Formula; Space group; System; Functional; Remark; Result
Si2 Ta1 Ti1; -; (100) slab, about 10 Å thick, orientation given in the ordered crystal's axes, with zirconium in place of the outermost titanium; PBE+rVV10L; -; density of states within about 0.2 eV of the Fermi level 0.570 states/eV per atom
orthorhombic C3 Hf2 Zr1; No. 71; S substituting for C (site 2 of 2), 1/15 substitution; PET-OMat-S (machine-learned potential); -; substitution energy -1.11 eV
monoclinic selenium monosulfide; No. 5; neutral antisite S on the Se sublattice (site 1 of 2), 24-atom supercell, S-rich conditions; DFT-PBEsol; -; defect formation energy 0.08 eV
CaCu5-type LaCu5; -; Au substituting for Cu (8-fold site), 3.33% Au doping; DFT-PBEsol; -; "lattice constant a 5.107 Å; lattice constant c 4.067 Å; mean distance from the doped site to its 8 nearest neighbours 2.617 Å; change in volume per atom 1.057 %"
tetragonal As1 Na1 Zn1; No. 129; neutral As monovacancy, 24-atom supercell, referenced to the pure elements; DFT (r2SCAN); doubtful; defect formation energy 2.75 eV
monoclinic Ge2 S6 Sn1; No. 5; -; DFT (r2SCAN); -; mean distance from S to its 2 nearest neighbours 2.295 Å
tetragonal Al2 Co1; No. 139; (001)-oriented surface, film thickness 8.3 Å; DFT-PBEsol; -; surface energy 1.83 J/m²
tetragonal ordered Cu2Sb0.5As0.5; No. 99; Ge substituting for As, (001)-oriented, in-plane biaxial strain of +2.25%, 1 of 4 sites doped; DFT-PBE; -; density of states within about 0.4 eV of the Fermi level 0.327 states/eV per atom